Cs<sub>2</sub>RbBr<sub>3</sub>F<sub>6</sub> (C2/m)
functional: DFT (PBEsol)
theoretical density: 3.310 g/cm³
average distance from each atom to its closest neighbor: 2.213 Å
lattice parameter a: 8.272 Å
unit cell dimension b: 14.32 Å
c-axis length: 6.581 Å
angle between the a and c axes of the conventional cell: 114.8 degrees

PbSi<sub>3</sub>Ge<sub>4</sub> (R3m)
functional: r2SCAN meta-GGA
lattice parameter a: 4.039 Å
c-axis length: 40.11 Å
theoretical density: 5.117 g/cm³
average distance from each atom to its closest neighbor: 2.433 Å
shortest bond length from Si to its first coordination sphere: 2.376 Å
longest Si bond length in the first coordination shell: 2.454 Å

BaCa4Bi2O2 (Pmm2)
functional: r2SCAN meta-GGA
remark: doubtful: the cell and its end members may not have kept one structure
Ba<sub>5</sub>Bi<sub>2</sub>O<sub>2</sub>–Ca<sub>5</sub>Bi<sub>2</sub>O<sub>2</sub> mixing energy (P4/mmm endmembers as reference): 56.60 meV/atom

CaMo2O5 (P21/m), +3% biaxial strain in the (100) plane, other dimensions held
functional: HSE03
elastic strain energy: 21.78 meV/atom
mean in-plane stress (negative in compression): 8.217 GPa

Cd<sub>2</sub>Hg<sub>4</sub>Se<sub>3</sub>S<sub>3</sub> (P1)
functional: r2SCAN meta-GGA
average distance d<sub>avg</sub> from Se to the 4 nearest atoms: 2.669 Å

Sn3O4 (P21/c), +2.4% biaxial strain in the (100) plane
functional: rVV10
lowest optical phonon frequency at Γ (imaginary shown as negative): 70.28 1/cm

HgZn<sub>4</sub>Te<sub>4</sub>S (I-4)
functional: HSE06 hybrid DFT
remark: doubtful: it includes the strain energy of another functional's geometry
HgZn<sub>4</sub>S<sub>5</sub>–HgZn<sub>4</sub>Te<sub>5</sub> mixing energy (I-4 endmembers as reference): 14.27 meV/atom

Ga<sub>2</sub>Al<sub>2</sub>AsSb<sub>3</sub> (Cm)
functional: PET-OMat-S (machine-learned potential)
Debye temperature from elastic constants: 277.3 K

Li<sub>2</sub>CdSnS<sub>3</sub>Se (Cm)
functional: rSCAN
calculated band gap: 2.1 eV

SnGe5S2Te4 (Cm), +2% uniaxial strain along [100], other dimensions held
functional: r2SCAN meta-GGA
lowest optical phonon frequency at Γ (imaginary shown as negative): 21.42 1/cm

AcRhH6 (R-3m), -3% biaxial strain in the (0001) plane, other dimensions held
functional: DFT (PBEsol)
lowest optical phonon frequency at Γ (imaginary shown as negative): 102.2 1/cm

HfNb2TaC4 (Pmm2)
functional: DFT (PBEsol)
E<sub>f</sub>: -0.8 eV atom⁻¹

Ag<sub>2</sub>In<sub>2</sub>Sb (P-3m1)
functional: DFT (PBEsol)
mean atomic volume: 24 Å³/atom

VMoGe<sub>4</sub> (Cmmm)
functional: SevenNet-0 (machine-learned potential)
Voigt–Reuss–Hill shear modulus: 45.76 GPa
polycrystalline Young's modulus (Hill): 124.4 GPa
Poisson's ratio (Voigt–Reuss–Hill average): 0.359
longitudinal wave speed c<sub>L</sub> in a polycrystal: 5.114 km/s
polycrystalline shear wave velocity: 2.399 km/s
Debye temperature from elastic constants: 324.4 K

ScIr<sub>2</sub>Ga<sub>4</sub> (R-3m)
functional: HSE06 hybrid DFT
D(E) averaged from about 0.2 eV below to about 0.2 eV above E<sub>F</sub>: 0.355 states/eV per atom

Cd<sub>4</sub>BeSeTe<sub>4</sub> (I-4m2)
functional: SOGGA
remark: without LO-TO splitting
highest-frequency Γ mode without LO–TO splitting: 431 1/cm

TiAlN<sub>2</sub> (I4<sub>1</sub>/amd)
functional: DFT (PBEsol)
calculated band gap: 0.0 eV

HfW<sub>3</sub>Se<sub>7</sub>Te (P3m1)
functional: vdW-DF-cx
mean atomic volume: 22 Å³/atom

CaFeMnP2 (I-4m2)
functional: HSE06 hybrid DFT
elastic constant C<sub>33</sub>: 98.78 GPa
elastic constant C<sub>44</sub>: 64.10 GPa
Poisson's ratio (Voigt–Reuss–Hill average): 0.137
longitudinal wave speed c<sub>L</sub> in a polycrystal: 6.526 km/s
polycrystalline shear wave velocity: 4.234 km/s
Debye temperature from elastic constants: 566.3 K

NbZrCN (Pmm2)
functional: HSE06 hybrid DFT
calculated band gap: 0.0 eV

TaAlCu<sub>4</sub> (F-43m)
functional: DFT-LDA
D(E) averaged from about 0.2 eV below to about 0.2 eV above E<sub>F</sub>: 0.866 states/eV per atom

Ba<sub>2</sub>ZrSnO<sub>6</sub> (Fm-3m)
functional: r2SCAN0
remark: doubtful: the cell and its end members may not have kept one structure
BaSnO<sub>3</sub>–BaZrO<sub>3</sub> mixing energy (Pm-3m endmembers as reference): -22.47 meV/atom

Ca<sub>3</sub>Ga<sub>2</sub>As<sub>4</sub> (C2/c)
functional: PET-OMat-S (machine-learned potential)
Debye temperature from elastic constants: 280.9 K

Ga<sub>6</sub>Se<sub>5</sub>S (P3m1), pressurized to 1.5 GPa
functional: HSE06+D3(BJ)
calculated minimum direct band gap: 1.863 eV

MgCd2WN4 (I-42m), on the lattice of MgZn2WN4
functional: HSE06 hybrid DFT
calculated minimum direct band gap: 3.921 eV

Lu4N2O3 (C2/m)
functional: SevenNet-l3i5 (machine-learned potential)
mean atomic volume: 15 Å³/atom

MoZnInF<sub>6</sub> (P312)
functional: DFT (PBEsol)
Debye temperature from elastic constants: 211.9 K

La4SnGe3 (Cm)
functional: HSE12s
D(E) averaged from about 0.2 eV below to about 0.2 eV above E<sub>F</sub>: 0.639 states/eV per atom

AuGeP2 (I-42d), on the lattice of CuGeP2
functional: WC
D(E) averaged from about 0.2 eV below to about 0.2 eV above E<sub>F</sub>: 0.456 states/eV per atom

epsilon-InSe, uniaxial strain ε = +0.8% along [0001]
functional: rVV10
remark: doubtful: differences from other cells or methods may come from unequal k-meshes, smearings or other settings
lowest optical phonon frequency at Γ (imaginary shown as negative): 17.79 1/cm

CoCu5 (C2/m)
functional: EAM (force field)
highest Γ-point phonon frequency of the simulation cell: 286.8 1/cm

MgCdTe<sub>2</sub> (P-4m2), under biaxial strain of +1.2% in the (001) plane
functional: GW (G0W0 from r2SCAN)
calculated minimum direct band gap: 2.623 eV